Calculations on Ti$_2$AsTe$_2$ in R$\bar{3}$m with r2SCAN with the coupling to phonons yield an electronic specific heat coefficient γ calculated with r2SCAN of 6.63 mJ/(mol K²).
Calculations on Ti$_3$C$_2$N in Immm with r2SCAN with the coupling to phonons yield an electronic specific heat coefficient γ calculated with r2SCAN of 4.84 mJ/(mol K²).
With r2SCAN with the coupling to phonons, we obtain for ZrMoN in P4/nmm an electronic specific heat coefficient γ calculated with r2SCAN of 4.38 mJ/(mol K²).